With DFT (LDA), we obtain for rhombohedral SnPbSe2 in R-3m (remark: without LO-TO splitting) a maximum zone-center phonon frequency (no LO-TO splitting) of 145 cm-1.

Calculations on hexagonal InTe in P63/mmc (-3.6% equibiaxial strain in (0001), other strain components zero) with PET-MAD-S 1.6+D3(BJ) (machine-learned potential) yield a wavenumber of the lowest-lying optical phonon at the Brillouin zone centre (negative if imaginary) of 18.70 cm-1.

Calculations on hexagonal NbTa2N3 in P-6m2 with DFT-PBE yield a calculated band-gap energy of 0.0 eV.

With rev-vdW-DF2, we obtain for hexagonal MoSeTe in P-6m2 ((0001) biaxial strain, ε = -1.2%) a perpendicular strain ε⊥ along the (0001) normal of 0.594 %.